Simulation summary

GGA-PBEsol gives Mg3Al2S6 (space group R3, no. 146) an average electron effective mass of 0.30 m_0.
vdW-DF2 gives Li2TlGaSe4 (space group I-42m) an average electron effective mass of 0.12 m_0.
r²SCAN gives K4CuAgSbBi (space group Cm, no. 8) (+0.5% uniaxial strain along [001]) an average electron effective mass of 0.33 m_0.
HSE06+D3(BJ) predicts that C3I6 (space group P-1, no. 2) has an average electron effective mass of 0.94 m_0.
HSE gives ScInGa2Se6 (space group Imm2, no. 44) (remark: doubtful: the gap is so narrow that the bands may be inverted) an average electron effective mass of 0.09 m_0.
r²SCAN+D3(BJ) predicts that BiAt3 (space group R-3, no. 148) has an average electron effective mass of 0.37 m_0.
TASK predicts that KMgBiCl6 (space group P312, no. 149) (at 3 GPa) has an average electron effective mass of 2.07 m_0.
r²SCAN gives Zn4GaAlO7 (space group P63/mmc, no. 194) (on the lattice of Zn4InAlO7) an average electron effective mass of 0.26 m_0.